C$_{6}$H$_{10}$O$_{6}$ (C2, #5), under an applied pressure of 6 GPa by GW (G0W0@HSE06) -> computed min. direct gap 7.895 eV